compound & case & method & remark & result \\
\hline
Cu6 cluster adsorbed on monolayer MoSe₂ & lowest flat-lying form & r2SCAN+rVV10 & - & shortest Cu-Cu distance within the cluster 2.35 Å; shortest distance to a surface Se atom 2.37 Å; net Bader charge on the cluster 0.47 e; net Hirshfeld spin moment on the cluster 0.0 μB; adhesion energy against the free cluster frozen in this shape (positive if bound) 3.23 eV \\
pre-reactive complex for gas-phase ligand exchange between PtF₆ and AlH(CH₃)₂ to form PtHF₅ and Al(CH₃)₂F & triplet & PBE0-D3(BJ)//ωB97X-D3(BJ) & not checked against measurements; strong spin-orbit coupling is left out & enthalpy at 298 K relative to the separated reactants -463.5 kJ/mol \\